formula & system & theory & remark & result \\
\hline
the aqueous cleavage of the Ge-Ge bond of GeH3-GeH3 (a cluster model of germanium) by OH⁻ with N(CH3)4⁺ & 3 further explicit waters, etchant at 1 mol/L, its parts already together, direct path with no adduct & PBE0-D3(BJ)/SMD//B3LYP-D4 & this method missed its lab check; a structure keeps a stray imaginary mode; ωB97M-V's barriers for Ge and SiGe are far above those from measured etch rates & Gibbs energy barrier at 25 °C (largest rise from the reactants or any minimum reached first) 96.1 kJ/mol; log10 of the Eyring rate per bond in s⁻¹ (25 °C, 1 mol/L of preassociated etchant) -4.0 \\
Si-O scission by HF$_{2}$⁻(aq) in SiF$_{3}$-OZr(OH)$_{3}$ (Zr silicate cluster) & 3 additional explicit waters, etchant concentration 1 mol/L, associative mechanism, alternative to the lowest-energy path located & LC-ωPBE-D3(BJ)/SMD//B3LYP-D4 & this method missed its lab check; the metal has fewer neighbors than in many solids, so may react far more easily than its film; the metal may hold too few waters; forms with a further bridge, which can be much lower, were left out & Gibbs energy barrier at 25 °C (largest rise from the reactants or any minimum reached first) 59.8 kJ/mol \\
hydrolytic cleavage of the silicon–oxygen bond of the SiO$_{2}$ model compound Si(OSiH$_{3}$)(OH)$_{2}$-OH by H$_{3}$O⁺ in aqueous acid & associative pathway, 3 additional explicit waters, etchant concentration 1 mol/L & DLPNO-CCSD(T)/CBS//B3LYP-D4 plus ωB97M-V/SMD solvation & this method missed its lab check; probably too high, as the hydronium must stay beside the bond & Gibbs energy barrier at 25 °C (largest rise from the reactants or any minimum reached first) 76.9 kJ/mol; log10 of the Eyring rate per bond in s⁻¹ (25 °C, 1 mol/L of etchant) -0.7 \\
the aqueous cleavage of the Ge-N bond of GeF3-NHGe(OH)3 (a cluster model of the oxidised surface of a nitride of Ge) by H3PO4 & 3 further explicit waters, etchant at 1 mol/L, associative path & PBE0-D3(BJ)/SMD//B3LYP-D4 & this method missed its lab check & Gibbs energy barrier at 25 °C (largest rise from the reactants or any minimum reached first) 62.4 kJ/mol; log10 of the Eyring rate per bond in s⁻¹ (25 °C, 1 mol/L of etchant) 1.9 \\
the aqueous cleavage of the Si-O bond of Si(OSiH3)(OH)2-OSiH3 (a cluster model of SiO2) by water & no further explicit waters, etchant at 1 mol/L, an alternative to the lowest path found, associative path & ωB97M-V/C-PCM//B3LYP-D4 & this method missed its lab check & Gibbs energy barrier at 25 °C (largest rise from the reactants or any minimum reached first) 143.1 kJ/mol \\
cleavage of the Si-N bond in Si(NHSiH$_{3}$)$_{2}$(OH)-NHSiH$_{3}$ (Si3N4 cluster model) by aqueous F⁻ in the presence of NH$_{4}$⁺ & 1 M pre-complexed etchant, +3 explicit H2O, associative route, alternative to the lowest route found & ωB97M-V/C-PCM//B3LYP-D4 & this method missed its lab check; ωB97M-V's Si-N barriers are far below those from measured etch rates & Gibbs energy barrier at 25 °C (largest rise from the reactants or any minimum reached first) 51.1 kJ/mol \\
reaction in water in which H$_{2}$O$_{2}$, acting with the H$_{3}$O⁺ cation, oxidizes the In–P bond of In(OH)$_{2}$(H$_{2}$O)-PH$_{2}$ (a molecular model of InP) & +3 explicit H2O, [preassociated etchant] = 1 M, stepwise oxidation & PBE0-D3(BJ)/SMD//B3LYP-D4 & this method missed its lab check; the metal has fewer neighbors than in many solids, so may react far more easily than its film; the metal may hold too few waters; ωB97M-V's barriers on metals are below measured ones & Gibbs energy barrier at 25 °C (largest rise from the reactants or any minimum reached first) 96.6 kJ/mol \\
Si-N bond breaking in silicon nitride (modeled by the cluster Si(NH$_{2}$)(OH)$_{2}$-NH$_{2}$) by an aqueous etchant of HF plus HCl & 1 M pre-complexed etchant, +3 explicit H2O, associative route, alternative to the lowest route found & DLPNO-CCSD(T)/CBS//B3LYP-D4 plus ωB97M-V/SMD solvation & this method missed its lab check; ωB97M-V's Si-N barriers are far below those from measured etch rates & Gibbs energy barrier at 25 °C (largest rise from the reactants or any minimum reached first) 51.7 kJ/mol \\